Simulation summary

## amorphous SiO<sub>2</sub> surface with OSiMe3 and OH coverages of 2.1 and 2.1 nm⁻², respectively, etch step (*O)3Si(OH) + HF(g) + NH3(g) → (*O)2SiF(OH) + *OH + NH3(g) (HF breaking the Si-O back bond, with NH3 as the proton's relay), at the Si that starts bonded to O at 1.60, O at 1.61, O at 1.62 and O at 1.65 Å, whose 1.61 Å bond breaks, 1.45 nm² cell
r2SCAN+rVV10 results
remark: a proton is already shared or passed in the adsorbed state; one patch of a glass that a learned potential made; one site of one small amorphous model
zero-point correction to the activation barrier (from the adsorbed state): -0.02 eV
zero-point correction to the co-adsorption energy of both molecules before reaction: 0.20 eV